Calculated properties

PBE0-D3(BJ)//ωB97X-D3(BJ) predicts that the homogeneous gas-phase protolytic reaction between BCl2CH3 and HCl producing BCl3 and CH4 has a ΔH_r(T = 298 K) of -60.3 kJ mol⁻¹.

r2SCAN-D4//ωB97X-D3(BJ) gives the vapor-phase ligand metathesis of WO2Cl2 with BBr3 giving WO2BrCl and BBr2Cl (remark: not checked against measurements) a ΔH_r(T = 298 K) of -12.8 kJ mol⁻¹.

CCSD(T)//ωB97X-D3(BJ) gives the gas-phase abstraction Al(CH3CH(CH3)O)(CH3)2 + O → Al(CH3CH(CH3)O)(CH2)(CH3) + OH a ΔH_r(T = 298 K) of -13.1 kJ mol⁻¹.

PBE0-D3(BJ)//ωB97X-D3(BJ) gives the homogeneous gas-phase protolytic reaction between In(CH3)F2 and HF producing InF3 and CH4 a ΔH_r(T = 298 K) of -24.8 kJ mol⁻¹.

ωB97M-V//ωB97X-D3(BJ) gives the gas-phase abstraction Zr(N(CH3)2)4 + OH → Zr(CH3NCH2)(N(CH3)2)3 + H2O (remark: this method missed its lab check on transition metals' reaction enthalpies) a ΔH_r(T = 298 K) of -124.7 kJ mol⁻¹, a reaction Gibbs free energy (T = 100 °C, p = 1 bar) of -127.7 kJ mol⁻¹, a reaction Gibbs free energy (T = 200 °C, p = 1 bar) of -129.2 kJ mol⁻¹, a reaction Gibbs free energy (T = 300 °C, p = 1 bar) of -130.8 kJ mol⁻¹ and a reaction Gibbs free energy (T = 400 °C, p = 1 bar) of -132.5 kJ mol⁻¹.

ωB97M-V//ωB97X-D3(BJ) predicts that the homogeneous gas-phase protolytic reaction between PtCl2(CO)2 and CH3SH producing Pt(CH3S)Cl(CO)2 and HCl (remark: this method missed its lab check on transition metals' reaction enthalpies) has a ΔH_r(T = 298 K) of -1.4 kJ mol⁻¹, a reaction Gibbs free energy (T = 100 °C, p = 1 bar) of 7.6 kJ mol⁻¹, a reaction Gibbs free energy (T = 200 °C, p = 1 bar) of 10.2 kJ mol⁻¹, a reaction Gibbs free energy (T = 300 °C, p = 1 bar) of 12.8 kJ mol⁻¹ and a reaction Gibbs free energy (T = 400 °C, p = 1 bar) of 15.3 kJ mol⁻¹.

PW6B95-D3(BJ)//ωB97X-D3(BJ) predicts that the gas-phase oxidative addition PtCl2(CO)2 + SiHCl3 → PtH(SiCl3)Cl2(CO)2 (remark: the same calculation in ωB97M-V missed its lab check on transition metals' reaction enthalpies) has a ΔH_r(T = 298 K) of 41.7 kJ mol⁻¹.

PBE0-D3(BJ)//ωB97X-D3(BJ) gives the gas-phase reaction Mo(N(CH3)2)4 + C6H5OH → Mo(OC6H5)(N(CH3)2)3 + HN(CH3)2 (second reactant: a molecular model of a phenolic hydroxyl; surface modeled: an oxidised carbon mask, or a resist) (remark: not checked against measurements) a ΔH_r(T = 298 K) of -24.1 kJ mol⁻¹.

PW6B95-D3(BJ)//ωB97X-D3(BJ) predicts that the gas-phase abstraction Al(CH3)3 + Br → Al(CH2)(CH3)2 + HBr has a ΔH_r(T = 298 K) of 47.4 kJ mol⁻¹.

PBE0-D3(BJ)//ωB97X-D3(BJ) gives the gas-phase protolysis Ti(CH3)Cl3 + H2O2 → Ti(OOH)Cl3 + CH4 (remark: the same calculation in ωB97M-V missed its lab check on transition metals' reaction enthalpies) a ΔH_r(T = 298 K) of -161.1 kJ mol⁻¹.

ωB97M-V//ωB97X-D3(BJ) predicts that the gas-phase protolysis Cu(dmap)2 + HN(CH3)2 → Cu(N(CH3)2)(dmap) + Hdmap (Hdmap: 1-dimethylamino-2-propanol, dmap: 1-dimethylamino-2-propoxide) (remark: this method missed its lab check on transition metals' reaction enthalpies) has a ΔH_r(T = 298 K) of 100.0 kJ mol⁻¹, a reaction Gibbs free energy (T = 100 °C, p = 1 bar) of 80.9 kJ mol⁻¹, a reaction Gibbs free energy (T = 200 °C, p = 1 bar) of 76.3 kJ mol⁻¹, a reaction Gibbs free energy (T = 300 °C, p = 1 bar) of 71.6 kJ mol⁻¹ and a reaction Gibbs free energy (T = 400 °C, p = 1 bar) of 67.1 kJ mol⁻¹.

PW6B95-D3(BJ)//ωB97X-D3(BJ) predicts that the gas-phase abstraction Ru(C2H5)Cp(CO)2 + F → Ru(CH3CH)Cp(CO)2 + HF (remark: the same calculation in ωB97M-V missed its lab check on transition metals' reaction enthalpies) has a ΔH_r(T = 298 K) of -159.1 kJ mol⁻¹.

ωB97M-V//ωB97X-D3(BJ) gives the vapor-phase conversion of ZrCl4 to Zr(N(CH3)2)Cl3 by protonolysis with HN(CH3)2 (byproduct HCl) (remark: this method missed its lab check on transition metals' reaction enthalpies) a ΔH_r(T = 298 K) of 56.8 kJ mol⁻¹, a reaction Gibbs free energy (T = 100 °C, p = 1 bar) of 58.8 kJ mol⁻¹, a reaction Gibbs free energy (T = 200 °C, p = 1 bar) of 59.6 kJ mol⁻¹, a reaction Gibbs free energy (T = 300 °C, p = 1 bar) of 60.3 kJ mol⁻¹ and a reaction Gibbs free energy (T = 400 °C, p = 1 bar) of 61.0 kJ mol⁻¹.

r2SCAN-D4//ωB97X-D3(BJ) gives the homogeneous gas-phase protolytic reaction between SiBr4 and CH3C(O)OH producing SiBr3OC(CH3)(O) and HBr a ΔH_r(T = 298 K) of -5.8 kJ mol⁻¹.

r2SCAN-D4//ωB97X-D3(BJ) gives the vapor-phase ligand metathesis of YCl3 with SiH2Cl2 giving YHCl2 and SiHCl3 (remark: not checked against measurements) a ΔH_r(T = 298 K) of 140.9 kJ mol⁻¹.

PBE0-D3(BJ)//ωB97X-D3(BJ) gives the gas-phase oxidative addition Pt(CH3)2(COD) + PH3 → PtH(CH3)2(PH2)(COD) (cod: 1,5-cyclooctadiene) (remark: the same calculation in ωB97M-V missed its lab check on transition metals' reaction enthalpies; a species has a lower, rearranged form; the path may end in a higher isomer of the product) a ΔH_r(T = 298 K) of 38.0 kJ mol⁻¹.

ωB97M-V//ωB97X-D3(BJ) gives the gas-phase protolysis SiH(N(CH3)2)(NH2)2 + NH3 → Si(N(CH3)2)(NH2)3 + H2 a ΔH_r(T = 298 K) of -60.0 kJ mol⁻¹, a reaction Gibbs free energy (T = 100 °C, p = 1 bar) of -44.0 kJ mol⁻¹, a reaction Gibbs free energy (T = 200 °C, p = 1 bar) of -40.3 kJ mol⁻¹, a reaction Gibbs free energy (T = 300 °C, p = 1 bar) of -37.1 kJ mol⁻¹ and a reaction Gibbs free energy (T = 400 °C, p = 1 bar) of -34.2 kJ mol⁻¹.

r2SCAN-D4//ωB97X-D3(BJ) predicts that the vapor-phase ligand metathesis of NbH2F3 with SiH4 giving NbH3F2 and SiH3F (remark: not checked against measurements) has a ΔH_r(T = 298 K) of 20.7 kJ mol⁻¹.

PW6B95-D3(BJ)//ωB97X-D3(BJ) predicts that the gas-phase insertion MoCp2Cl2 + SiCl2 → Mo(SiCl3)Cp2Cl (remark: the same calculation in ωB97M-V missed its lab check on transition metals' reaction enthalpies) has a ΔH_r(T = 298 K) of -255.1 kJ mol⁻¹.

PW6B95-D3(BJ)//ωB97X-D3(BJ) gives the vapor-phase ligand metathesis of AlH(CH3)2 with SiH(CH3)3 giving AlH2(CH3) and Si(CH3)4 (remark: not checked against measurements) a ΔH_r(T = 298 K) of -0.2 kJ mol⁻¹.

ωB97M-V//ωB97X-D3(BJ) predicts that the vapor-phase ligand metathesis of RuOF4 with SiH2Cl2 giving RuH(O)F3 and SiHCl2F (remark: not checked against measurements; a species has a lower, rearranged form) has a ΔH_r(T = 298 K) of -186.5 kJ mol⁻¹, a reaction Gibbs free energy (T = 100 °C, p = 1 bar) of -194.0 kJ mol⁻¹, a reaction Gibbs free energy (T = 200 °C, p = 1 bar) of -196.1 kJ mol⁻¹, a reaction Gibbs free energy (T = 300 °C, p = 1 bar) of -198.1 kJ mol⁻¹ and a reaction Gibbs free energy (T = 400 °C, p = 1 bar) of -200.1 kJ mol⁻¹.

PBE0-D3(BJ)//ωB97X-D3(BJ) gives the vapor-phase ligand metathesis of WBr5 with Al(CH3)3 giving W(CH3)Br4 and Al(CH3)2Br (remark: not checked against measurements; strong spin-orbit coupling is left out) a ΔH_r(T = 298 K) of -70.3 kJ mol⁻¹.

r2SCAN-D4//ωB97X-D3(BJ) gives the gas-phase abstraction Co(EtCp)2 + H → Co(cyclo[C(CH2CH2)CHCHCHCH])(EtCp) + H2 (remark: the same calculation in ωB97M-V missed its lab check on transition metals' reaction enthalpies; a species has a lower, rearranged form) a ΔH_r(T = 298 K) of -28.2 kJ mol⁻¹.

ωB97M-V//ωB97X-D3(BJ) gives the vapor-phase ligand metathesis of GaF3 with SiH2I2 giving GaF2I and SiH2FI (remark: not checked against measurements) a ΔH_r(T = 298 K) of -106.2 kJ mol⁻¹, a reaction Gibbs free energy (T = 100 °C, p = 1 bar) of -111.8 kJ mol⁻¹, a reaction Gibbs free energy (T = 200 °C, p = 1 bar) of -113.3 kJ mol⁻¹, a reaction Gibbs free energy (T = 300 °C, p = 1 bar) of -114.9 kJ mol⁻¹ and a reaction Gibbs free energy (T = 400 °C, p = 1 bar) of -116.4 kJ mol⁻¹.